DFT results

r2SCAN meta-GGA run on Cd2Be2SeTe3 in P3m1 finished: hole mass (harmonic mean over directions) = 0.340 m_e
r2SCAN meta-GGA run on InGa4PAs4 in R3m finished: hole mass (harmonic mean over directions) = 0.152 m_e
GGA-PBEsol run on Li3Au3HF5 in Cm (remark: doubtful) finished: hole mass (harmonic mean over directions) = 1.620 m_e
GGA-PBEsol run on ScGa3Al2N6 in P-4m2 (remark: doubtful) finished: hole mass (harmonic mean over directions) = 0.778 m_e
r2SCAN meta-GGA run on AgRhS2 in R-3m finished: hole mass (harmonic mean over directions) = 0.936 m_e
SCAN+rVV10 run on SbAlF6 in R-3 (remark: doubtful) finished: hole mass (harmonic mean over directions) = 3.853 m_e
r2SCAN meta-GGA run on ZnAgGaSe2S in P1 (remark: doubtful) finished: hole mass (harmonic mean over directions) = 1.002 m_e
r2SCAN+SOC run on CsRbThPbS4 in P2/m finished: hole mass (harmonic mean over directions) = 0.665 m_e, energy of mixing from Rb2ThPbS4 and Cs2ThPbS4 in the P2/m structure = -5.418 meV/atom
r2SCAN meta-GGA run on Hf2ZrSeS5 in Cm finished: hole mass (harmonic mean over directions) = 0.868 m_e, highest zone-centre vibration of the computed cell = 394.7 cm⁻¹, energy of mixing from Hf2ZrS6 and Hf2ZrSe6 in the Cm structure = 0.619 meV/atom
r2SCAN+D3(BJ) run on SnGe7As8Se8 in P2 (remark: doubtful) finished: hole mass (harmonic mean over directions) = 0.743 m_e
GGA-PBEsol run on Cs3KAg2Sb2 in Pm finished: hole mass (harmonic mean over directions) = 1.655 m_e, shear modulus (Hill average) = 6.60 GPa, Young's modulus (Hill average) = 17.43 GPa, highest zone-centre vibration of the computed cell = 193.8 cm⁻¹, energy of mixing from K2AgSb and Cs2AgSb in the Cmcm structure = 8.573 meV/atom, Poisson's ratio (Hill average) = 0.321
r2SCAN meta-GGA run on Cd3WN4 in I-42m (remark: doubtful) finished: hole mass (harmonic mean over directions) = 0.896 m_e